Simulation summary

solid Ga(C4H11N)(Me)Cl2 (C4H11N has SMILES CC(C)(C)N) (molecular crystal, space group P212121, 4 formula units per primitive cell, hypothetical packing copied from the Al analogue) was studied in rev-vdW-DF2, where its shortest intermolecular Ga···Cl distance equals 3.97 Å.